Computed values

Q: What does WC give for GaAlCu3Y2 (Cm, no. 8)?
A: The electronic density of states near the Fermi level (within about 0.4 eV) is 0.583 states/eV per atom.

Task: estimate the rVV10 result for a sheet of CeH2P2O6 (P-3m1) (3 layers).
Answer: ionization potential (IP) 6.71 eV

Task: estimate the PBEsol result for a (010) slab of Al6Ni5Ru (Cmmm, no. 65) (18.4 Å film).
Answer: computed VBM–CBM gap 0.00 eV

Task: estimate the r²SCAN result for InAl2GaCo3 (C2/m, no. 12).
Answer: magnetic moment 0.16 μB per atom

Task: estimate the r²SCAN result for a tantalum substitutional on zirconium (Ta_{Zr}) (site 1 of 2) in Ru2MoZr3Si3 (Cm, no. 8) (1 in 9).
Answer: substitutional energy 0.72 eV

Q: What does HSE06+D3(BJ) give for an arsenic substitutional on selenium (As_{Se}) (site 3 of 5) in Sn2Hf2S3Se5 (P3m1, no. 156) (1 in 15)?
A: The computed largest Eg near the Fermi energy is 0.665 eV and the computed HOMO-LUMO gap is 0.000 eV.

Task: estimate the PBEsol result for Fe2LaPN (Cmcm, no. 63).
Answer: E_form -0.97 eV atom⁻¹

Q: What does PBEsol give for Mg5Ag4Zn (P4/mmm)?
A: The E_form is -0.21 eV atom⁻¹.